formula & case & theory & remark & result \\
\hline
reaction in which HF cleaves the Hf–N bond of Hf(OH)₃-NH₂, a model fragment of an oxidised hafnium nitride surface, in an aqueous medium & 3 additional explicit waters, etchant concentration 1 mol/L, via initial coordination of the entering group to the metal & LC-ωPBE-D3(BJ)/SMD//B3LYP-D4 & this method missed its lab check; the change with temperature is unreliable; the metal has fewer neighbors than in many solids, so may react far more easily than its film; the metal may hold too few waters; ωB97M-V's barriers on metals are below measured ones & log10 of the Eyring rate constant per bond (s⁻¹) at 80 °C and 1 M etchant 3.8 \\
low-density a-InGaZnO₄ (ρ = 5.24 g/cm³) & O atom (neighbours In at 2.07 Å (which has 4 O), Ga at 2.07 Å (5 O), Zn at 2.09 Å (4 O), Zn at 2.13 Å (3 O); 2.93 Å from the defect) at an O vacancy (charge +1; the missing O was bonded to 1 In and 2 Zn; nearest metals Zn at 1.7 Å, In at 2.2 Å, Zn at 2.3 Å, Zn at 3.7 Å and In at 4.0 Å) & r2SCAN & not checked against measurements; a learned potential made the glass; this form is never the stable one in HSE06 & one-third of the trace of the ¹⁷O hyperfine tensor -29.0 MHz; smallest-magnitude ¹⁷O A-tensor principal component -20.7 MHz; intermediate-magnitude principal component of the oxygen-17 hyperfine interaction -20.9 MHz; oxygen-17 principal hyperfine parameter A of largest magnitude -45.3 MHz \\